Calculated properties

At the B2GP-PLYP-D3(BJ)//ωB97X-D3(BJ) level, the AlHF + F⁻ channel of DEA to gaseous AlHF2 (remark: not checked against measurements) shows a thermochemical threshold at 0 K of 3.38 eV.

At the RPBE//r2SCAN+rVV10 level, the etch step (*O)2SiF2 + H2O(g) → (*O)SiF2(OH) + *OH (H2O breaking the Si-O back bond; once the site has reacted with 1 HF) on hydroxylated low-cristobalite SiO2(101) with 4.9 non-geminal silanols per nm² (surface unit cell of 1.63 nm²) (remark: not checked against measurements) shows an E_ads of the reactant prior to reaction (more negative = stronger binding) of -0.36 eV, an energy change from the separated reactants to the product of 0.30 eV and a minimum ΔE_rxn over the sites sampled (separated reactants → product) of -0.04 eV.

According to scalar-relativistic r2SCAN, a single gas-phase pair of neutral Cl and Au atoms (different orbitals for different spins, lowest state found) has a N↑ − N↓ at 0.3 Å separation of 0.00, a N↑ − N↓ at 0.35 Å separation of 0.00, a N↑ − N↓ at 0.4 Å separation of 0.00, a N↑ − N↓ at 0.45 Å separation of 0.00, a N↑ − N↓ at 0.5 Å separation of 0.00 and a N↑ − N↓ at 0.6 Å separation of 0.00.

At the r2SCAN-D4//ωB97X-D3(BJ) level, the gas-phase dissociative ionization e⁻ + BH(NMe3) → BH + NMe3⁺ + 2 e⁻ (remark: not checked against measurements; a ground state's spin is unsure) shows a thermochemical threshold at 0 K of 8.73 eV.